derived from AMSET without the carriers' screening of phonons (r2SCAN's bands fitted to HSE06's, with spin-orbit coupling), and from the phonons' Boltzmann equation (r2SCAN+rVV10) predicts that MgCd3Se4 (P-43m) has a peak figure of merit with electrons at 600 K for the lattice scaled from 300 K of 0.096.
derived from AMSET without the carriers' screening of phonons (r2SCAN's bands fitted to HSE06's, with spin-orbit coupling), and from the phonons' Boltzmann equation (r2SCAN+rVV10) gives BiGaSe3 (P21/m) a peak figure of merit with electrons at 600 K for the lattice scaled from 300 K of 0.27.
derived from AMSET without the carriers' screening of phonons (r2SCAN's bands fitted to HSE06's, with spin-orbit coupling), and from the phonons' Boltzmann equation (r2SCAN) predicts that BeZnSi2As4 (I-4) has a peak figure of merit with electrons at 600 K for the lattice scaled from 300 K of 0.18.
derived from AMSET without the carriers' screening of phonons (r2SCAN's bands fitted to HSE06's, with spin-orbit coupling), and from the phonons' Boltzmann equation (r2SCAN) predicts that AgCd2AlS4 (I-4) has a peak figure of merit with electrons at 600 K for the lattice scaled from 300 K of 0.222.
derived from AMSET without the carriers' screening of phonons (r2SCAN's bands fitted to HSE06's, with spin-orbit coupling), and from the phonons' Boltzmann equation (r2SCAN+rVV10) predicts that Pb2Bi2Te4S (P-3m1) has a peak figure of merit with electrons at 600 K for the lattice scaled from 300 K of 0.73.
derived from AMSET without the carriers' screening of phonons (r2SCAN's bands fitted to HSE06's, with spin-orbit coupling), and from the phonons' Boltzmann equation (r2SCAN) gives Ag2ZnGeS4 (Pc) (temperature: 600, bands: hse06, carriers: electrons, doping: 19) a peak figure of merit with electrons at 600 K for the lattice scaled from 300 K of 0.53.
derived from AMSET without the carriers' screening of phonons (r2SCAN's bands fitted to HSE06's, with spin-orbit coupling), and from the phonons' Boltzmann equation (r2SCAN) gives Al8SbAs7 (F-43m) a peak figure of merit with electrons at 600 K for the lattice scaled from 300 K of 0.0302.
derived from AMSET without the carriers' screening of phonons (r2SCAN's bands fitted to HSE06's, with spin-orbit coupling), and from the phonons' Boltzmann equation (r2SCAN) gives Cu2ZnIn2S5 (Cm) a peak figure of merit with electrons at 600 K for the lattice scaled from 300 K of 0.095.
derived from AMSET without the carriers' screening of phonons (r2SCAN's bands fitted to HSE06's, with spin-orbit coupling), and from the phonons' Boltzmann equation (r2SCAN) predicts that Cd2SeS (Pna21) (temperature: 300) has a peak figure of merit with electrons at 600 K for the lattice scaled from 300 K of 0.072.